Computed values

| Formula | System | Theory | Remark | Initial-state adsorption energy ΔE_ads (negative if energetically favourable) [eV] | Reaction energy from separated reactants to separated products [eV] | Reaction energy ΔE from non-interacting reactants to adsorbed products, desorption not included [eV] | Volatile by-product desorption energy [eV] |
|---|---|---|---|---|---|---|---|
| (101)-oriented alpha-cristobalite SiO2 with a silanol number of 4.9 OH/nm2 (all single silanols) | reaction O-AlH2(NMe3)* + H2O → O-AlH(OH)(NMe3)* + H2 (co-reactant's ligand exchange; following O-H* + AlH3(NMe3) → O-AlH2(NMe3)* + H2; the grafted Al is bonded to one O of the surface), computational cell spanning 1.63 nm^2 | r2SCAN+rVV10 | not checked against measurements | -0.79 | -1.59 | -1.66 | 0.08 |